Compound & Space group & Case & Method & Remark & Result \\
\hline
monoclinic gallium oxide & - & carbon–tin complex (C$_{\mathrm{O}}$–Sn$_{\mathrm{Ga}}$), charge 0, spin 1/2, on the Ga site with 6 O at a mean 2.00 Å and the O site with 3 Ga at a mean 1.87 Å, about Cs symmetry, nucleus: O with 3 Ga at 1.84 to 1.97 Å, 2.95 Å from the atom with the most spin & PBEsol on HSE06 geometries & this charge is never the stable one & isotropic ¹⁷O hyperfine coupling a -13.6 MHz; axial ¹⁷O hyperfine coupling b (A∥ = a + 2b) -5.82 MHz; quadrupole coupling eQVzz/h of ¹⁷O 6.37 MHz; net spin on the atom (in its Voronoi cell) 0.041 electrons \\
SnF$_4$(001) & - & ligand transfer F* + BCl3 → Cl* + BFCl2, which hands Cl to a top Sn atom (originally bonded to 6 F; already with 2 Cl in place of as many F), periodic surface cell, 1.65 nm² in area & r2SCAN+rVV10 & this method missed its lab check on barriers & activation barrier (from the adsorbed state) 0.60 eV; transition-state energy (relative to the separated reactants) 0.29 eV; reverse barrier (from the adsorbed products) 0.04 eV \\
titanium monosilicide & Pnma, No. 62 & vacancy-assisted osmium migration, replacing titanium, paired with a titanium vacancy, with b < c < a & RPBE on r2SCAN geometries & not checked against measurements & solute-vacancy binding energy (positive if they attract) 0.50 eV \\
reaction Ta(NH3)Cp2* → Ta(NH2)Cp2* + H* on N-terminated ε-TaN(10-11) & - & - & optB88-vdW//rev-vdW-DF2 & this method puts whole depositions too far uphill & reaction energy (each species adsorbed separately) -1.44 eV \\
first transition state (TS1) of Si–O bond cleavage by H2O, assisted by NH$_3$, in the Si(OH)F$_2$-OSi(OH)$_3$ cluster model of SiO$_2$ in water & - & 3 further explicit waters, etchant at 1 mol/L, associative path; at this point: Si-O forms and H transfer & ωB97M-V/SMD//B3LYP-D4 & - & Si-O Wiberg bond order (bond to the leaving group) 0.68; intrinsic atomic orbital charge on the central Si 1.97 e; intrinsic atomic orbital charge on the leaving O -1.03 e; Si-O Wiberg bond order (forming bond) 0.43 \\
vanadium aluminum carbide & P6$_3$/mmc, No. 194 & MAX phase, uniaxial tension along [10$\bar{1}$0], all other stress components relaxed & DFT-r2SCAN & - & lowest phonon frequency (over a small supercell's wavevectors without the translations, negative if imaginary, at 22.5% tensile strain) 1.55 THz \\
amorphous mixed oxide of indium, gallium and zinc in the atomic proportions 2:1:3 & - & O atom (of a hydroxyl; neighbours Ga at 1.98 Å (which has 4 O), Zn at 2.25 Å (5 O), In at 2.29 Å (6 O); H at 0.975 Å; 0.97 Å from the defect) at interstitial H (charge +1; as a hydroxyl; nearest metals Ga at 2.4 Å, Zn at 2.6 Å, Zn at 2.7 Å, In at 2.7 Å and Ga at 3.0 Å), broadening = 1 eV, energy calibrated to expt. ZnO peak & r2SCAN with a full core hole & such values missed their lab check; a learned potential made the glass & onset of the O K-edge absorption (where the cross-section reaches 0.25 Mb) 533.88 eV; centroid of the O K-edge absorption (over 528 to 548 eV) 539.15 eV; peak energy of the O K-edge absorption (1st of 2 peaks) 535.9 eV; peak energy of the O K-edge absorption (2nd of 2 peaks) 538.7 eV \\
reaction Al(N(CH3)2)* → Al* + N(CH3)2* on Al/Rh-terminated RhAl(110) precovered with 4.0 Cl per nm² & - & slab area 1.01 × 10⁻¹⁴ cm² per cell & rev-vdW-DF2 & the barrier may be too high, as the path starts above the reactants' lowest state; the layer rearranges into a higher form than its reference, and a lower one may exist & Al-N distance in the transition state (breaking bond) 2.69 Å; magnitude of the transition state's imaginary frequency (rigid slab) 176 cm-1; net Bader charge on the adsorbate in the transition state 0.45 e; zero-point correction to the forward barrier -0.03 eV \\
tantalum diboride & P6/mmm, No. 191 & vanadium interstitial defect & PBEsol on r2SCAN geometries & not checked against measurements; it pushes an atom of B off its site & solution energy (against bulk V) 7.85 eV \\
α-cristobalite SiO$_2$(101) surface with 4.9 single silanol groups/nm² & - & reaction In-O-H* + SiCl4 → In-O-SiCl3* + HCl (next cycle's ligand exchange; following O-H* + InMe3 → O-InMe2* + CH4 and then O-InMe2* + H2O → O-InMe(OH)* + CH4 and then O-InMe(OH)* + H2O → O-In(OH)2* + CH4; the grafted In is bonded to one O and one OH of the surface), simulation box cross-sectional area: 1.63 nm2 & r2SCAN+rVV10 & the starting surface has a lower form & highest occupied level of the slab (before the step, relative to vacuum) -7.62 eV; lowest unoccupied level of the slab (before the step, relative to vacuum) -2.60 eV \\
wurtzite AlN with 16.7% Be and 16.7% Ti on the cation sublattice & - & stress-free, one Al$_{32}$Be$_8$Ti$_8$N$_{48}$ SQS, most favourable unconstrained ferroelectric reversal path identified in a cell of 48 f.u. & r2SCAN+rVV10 & not checked against measurements & switching barrier 61.6 meV per formula unit \\
wurtzite aluminum nitride & - & zirconium–nitrogen complex (Zr$_{\mathrm{Al}}$–N$_{\mathrm{i}}$), charge -1, spin 1/2, about C1 symmetry, nucleus: Zr with 5 N at 2.04 to 2.13 Å, part of the defect, 2.04 Å from the atom with the most spin & DD-PBE0 on HSE06 geometries & this charge is never the stable one; the isotropic part is numerically unsure by about 3 MHz; the isotropic part lacks core polarization & isotropic ⁹¹Zr hyperfine coupling a 19.9 MHz \\
lone strontium adatom on suspended monolayer 1H-WS$_2$ with one W vacancy and its entire first S coordination shell of six atoms also vacant & - & - & rev-vdW-DF2 on r2SCAN+rVV10 geometries & not checked against measurements; the empty opening is metastable; leaving the opening costs more & barrier to pass through the sheet from where it lands 0.78 eV \\
a shorted capacitor of polar (Pca21) Hf0.5Zr0.5O2 (111) between Ru(0001) electrodes & - & 6 cation planes thick, ordered alloy, hcp Ru strained to fit the film, abrupt single-domain model, polarization counted from cubic fluorite, with In in place of all the outermost cations and 1/2 O removed for each outermost cation at its top interface, polarized toward the top interface & r2SCAN+rVV10 & the same calculation in HSE06 missed its lab check & electron barrier (interface that the polarization points away from) 1.88 eV; electron barrier (interface that the polarization points toward) 2.90 eV; hole barrier (interface that the polarization points away from) 2.69 eV; hole barrier (interface that the polarization points toward) 1.66 eV \\
Si$_{0.5}$Ge$_{0.5}$(001)-(2×1) at the Si in-plane lattice parameter (ε = −2.0%), otherwise clean & - & reaction In(CH3)2* → InCH3* + CH3* (decomposition of an adsorbed fragment; the group's CH3 moves to a surface Si atom that is three or more bonds from its site, and its In atom bonds to a surface Si atom that is two bonds from its site) at the two atoms of one dimer (Si-In(CH3)2 and Si-CH3), slab model with a 2.36 nm² lateral cell & transition-state theory on r2SCAN+rVV10 & this method missed its lab check on barriers; a state with two lone dangling bonds may have a lower, spin-polarized form; one random arrangement of the alloy & log10 of the rate constant of crossing the barrier in s⁻¹ (from the start of the path, 400 °C) 11.7; log10 of the rate constant of crossing the barrier in s⁻¹ (from the start of the path, 600 °C) 11.9; log10 of the rate constant of crossing the barrier in s⁻¹ (from the start of the path, 800 °C) 12.0; log10 of the rate constant of crossing the barrier in s⁻¹ (from the start of the path, 1000 °C) 12.1 \\
short-circuited TiN(111)/HfO$_2$(001)/TiN(111) capacitor with a polar Pca2_1 film and Ti-terminated electrodes & - & 8 cation planes thick, rock-salt TiN strained to fit the film, abrupt single-domain model, polarization counted from cubic fluorite, with 1/2 F added for each outermost cation at its top interface, polarized toward the top interface, at the interface that the polarization points away from & r2SCAN+rVV10 & not checked against measurements & distance from the film's outermost cations to the electrode's first plane 2.77 Å; buckling of the electrode's first plane 0.17 Å; Bader charge of the nearer half of the electrode 6.30 e/nm²; mean Bader charge of the film's outermost O -1.40 e; greatest height of the film's O beyond its outermost cations 1.67 Å \\
breakdown of CHCHCHC already adsorbed on rhodium (100) into CHCHCH* and adsorbed C & - & - & harmonic transition-state theory on optB88-vdW//rev-vdW-DF2 & the same calculation in rev-vdW-DF2 missed its lab check on barriers & log10 of the forward rate constant in s⁻¹ (200 °C) 5.2; log10 of the forward rate constant in s⁻¹ (300 °C) 6.6; log10 of the forward rate constant in s⁻¹ (400 °C) 7.5; log10 of the backward rate constant in s⁻¹ (300 °C, per site at unit coverages) 1.0 \\
amorphous In-Zn oxide (In:Zn = 1:1) & - & Zn atom (bonded to 4 O; 2.50 Å from the defect) at interstitial H (charge -1; as a hydroxyl; nearest metals Zn at 2.4 Å, Zn at 2.5 Å, Zn at 2.6 Å, Zn at 2.8 Å and In at 3.3 Å) & LAK on r2SCAN geometries & such values missed their lab check; a learned potential made the glass; it may ionize in a larger cell; metals trap two of the electrons, and in HSE06 such forms are almost never as stable as charge +1 & quadrupole coupling C_Q of ⁶⁷Zn 14.7 MHz \\
Si DB backed by three Si atoms near the Si(001)/Al$_2$O$_3$ interface & - & 0.5 Å into the Si from interface 2, the lower (001) face of Si against Al2O3, total charge 0, reaction: Si-F + H2O → Si-OH + HF & RPBE & one path at one site in one model; not checked against measurements & forward barrier 1.11 eV; reverse barrier 0.84 eV; reaction energy (final less initial state) 0.27 eV \\
formation of neutral [Bi(C$_6$H$_4$O$_2$)(OH)(H$_2$O)$_2$] and H⁺ from the [Bi(C$_6$H$_4$O$_2$)(H$_2$O)$_3$]⁺ cation in water & - & ligand, in any protonation state: catecholate & LC-ωPBE-D3(BJ)/SMD//B3LYP-D4 with no outer waters and a literature proton hydration energy & the same calculation in ωB97M-V/SMD missed its lab check; the method's mean absolute error on like measurements is 4.1 log units & pKa at 25 °C 4.0 \\
breaking of the Ge-Si bond in a cluster model of SiGe, GeH$_2$(SiH$_3$)-SiH$_3$, on reaction with HF$_2$⁻ in the aqueous phase & - & without additional explicit water molecules, etchant 1 mol L⁻¹, direct path (no adduct) & ωB97M-V/SMD//B3LYP-D4 & this method missed its lab check; the change with temperature is unreliable; with so few waters the barrier may be far off; ωB97M-V's barriers for Ge and SiGe are far above those from measured etch rates & Gibbs energy barrier at 80 °C (largest rise from the reactants or any minimum reached first) 144.9 kJ/mol; log10 of the Eyring rate per bond in s⁻¹ (80 °C, 1 mol/L of etchant) -8.6 \\
additional beryllium atom in the amorphous WSi$_2$ matrix & - & relaxed from the largest voids, site-averaged & DFT-r2SCAN & not checked against measurements; a learned potential made the glass; the glass settled further at some sites & solution energy (against bulk Be) -0.02 eV \\
W self-diffusion along the Σ5 (001) twist grain boundary in bcc W & - & - & RPBE & the same calculation in r2SCAN missed its lab check & migration barrier of the W vacancy (along [310]) 0.82 eV; migration barrier of the W vacancy (along [-130]) 0.82 eV; migration barrier of the W self-interstitial (along [310]) 0.53 eV; migration barrier of the W self-interstitial (along [-130]) 0.53 eV \\
adsorbate-free MgO(100) & - & reaction Mg* + TaF5(g) → [1 Ta in Mg's place, with 3 F adsorbed]* + MgF2(g) at a top Mg atom (originally bonded to 5 O), periodic surface cell, 1.41 nm² in area & r2SCAN+rVV10 & not checked against measurements & reaction energy of the conversion 0.16 eV \\
O-vacancy complex with 2 N in place of 2 neighboring O, near the interface between amorphous Al$_2$O$_3$ and the amorphous InGaZnO$_4$ beneath it & - & a-InGaZnO$_4$ side of interface 2, d = 0.7 Å & HISS & one site in one model; a metastable level in HSE06; involves a charge at which two N have bonded as N2 or its anion; the defect moves or rebonds away from this site; includes a wider rearrangement of the stack; the same calculation in HSE06 missed its lab check & transition level above valence band of amorphous InGaZnO4 (+2/+1) 2.16 eV \\
IrAl & Pm$\bar{3}$m, No. 221 & substitutional potassium on the aluminum site & optB86b-vdW on r2SCAN geometries & not checked against measurements; may not be converged with the cell's size & solution energy (against bulk K and bulk Al) 5.16 eV \\
an O vacancy near the interface of orthorhombic HfO2(100) on amorphous SiO2 & - & 0.6 Å into the amorphous SiO2 from interface 1, at a site bonded to 1 Hf + 1 Si & DFT-r2SCAN & one site in one model; a metastable level in HSE06; the same calculation in HSE06 missed its lab check & transition level above valence band of orthorhombic HfO2 (+2/+1) 3.28 eV; transition level above valence band of orthorhombic HfO2 (+1/0) 2.05 eV; transition level above valence band of orthorhombic HfO2 (0/-1) 4.79 eV \\
reaction Ni(iPr-amd)2* → Ni(CH3CH(CH3)NC(CH2)NCH(CH3)CH3)(iPr-amd)* + H* on Ni/Si-terminated NiSi(111) precovered with 1.3 N(CH3)2 per nm² & - & 1.54 nm² cell, iPr-amd: N,N'-diisopropylacetamidinate & harmonic transition-state theory on optB88-vdW//rev-vdW-DF2 & the same calculation in rev-vdW-DF2 missed its lab check on clean surfaces' barriers; the layer rearranges into a higher form than its reference, and a lower one may exist; may be too fast, as any rise to the separated fragments isn't counted & log10 of the forward rate constant in s⁻¹ (200 °C) 1.6; log10 of the forward rate constant in s⁻¹ (300 °C) 3.5; log10 of the forward rate constant in s⁻¹ (400 °C) 4.8 \\
rutile tin dioxide & P4$_2$/mnm, No. 136 & substitutional ruthenium on the tin site, total spin moment of 3 μB in the +1 charge state and 2 μB in the 0 charge state & r2SCAN + one-dimensional multiphonon theory with HSE06 coupling & other routes probably dominate; such values missed their lab check badly, and real capture can be far faster & direct multiphonon capture cross-section at 300 K (electron capture at charge +1) 5.8e-16 cm² \\
indium gallium oxide (amorphous, 1 In per 1 Ga) & - & In atom (neighbours O at 2.05, 2.06, 2.08, 2.21 and 2.35 Å; nearest metal In at 3.01 Å; 2.61 Å from the defect) at interstitial H (charge +1; as a hydroxyl; nearest metals In at 2.6 Å, In at 2.6 Å, In at 3.0 Å, In at 3.4 Å and In at 3.4 Å) & DFT-r2SCAN & such values missed their lab check, which had only other elements; a learned potential made the glass & quadrupole coupling C_Q of ¹¹⁵In 307 MHz; field-gradient asymmetry η 0.60 \\
Y$_2$Si$_2$O$_7$ with an amorphous structure & - & reaction Si-O + NH3 → Si-NH2 + H-O of one molecule with one Si-O bond, at one 1.61 Å bond between the attacked Si (bonded to 4 O) and the leaving O (bonded to 1 Si and 2 Y, at 120° and 130° to the bond), selected for its low transition state & transition-state theory on r2SCAN+rVV10 & not checked against measurements; a learned potential made the glass; other bonds change too; the search is unsure in glasses with a metal; includes the molecule's move from another atom, where it may react more easily; rough, as the saddle's unstable mode wasn't resolved; the attacked bond doesn't fully break; a higher saddle may lie on the way; no tunnelling or back reaction & log10 of the rate constant in s⁻¹ (once the molecule is beside the bond, 400 °C) 2.1; log10 of the rate constant in s⁻¹ (once the molecule is beside the bond, 900 °C) 6.7 \\
gas-phase dissociative ionization e⁻ + AlMe2(NC4H8) → AlMe(NC4H8)⁺ + CH3 + 2 e⁻ & - & ligand: pyrrolidino & r2SCAN-D4//ωB97X-D3(BJ) & not checked against measurements & thermochemical threshold energy at 0 K 9.54 eV \\